Simulation summary

| formula | space group | method | result |
|---|---|---|---|
| Zn4SSe2Te | I-42m | DFT (r2SCAN) | density 5.176 g/cm³; mean distance to the nearest neighbour 2.413 Å; lattice constant a 5.710 Å; lattice constant c 11.39 Å; mean distance from the Zn site to its 4 nearest neighbours 2.474 Å |
| Ge4SSe3 | R-3m | DFT (PBEsol) | density 5.569 g/cm³; mean distance to the nearest neighbour 2.743 Å; lattice constant a 3.894 Å; lattice constant c 38.11 Å; mean distance from the Ge site to its 6 nearest neighbours 2.753 Å |
| CdPSeTe2 | C2/m | HSE06+D3 | density 5.400 g/cm³; mean distance to the nearest neighbour 2.420 Å; lattice constant a 6.760 Å; lattice constant b 12.11 Å; lattice constant c 7.251 Å; β of the conventional cell 98.17 ° |
| TaRh | P4/mmm | DFT (r2SCAN) | density 15.04 g/cm³; mean distance to the nearest neighbour 2.786 Å; lattice constant a 2.860 Å; lattice constant c 3.833 Å; mean distance from the Rh site to its 12 nearest neighbours 2.811 Å |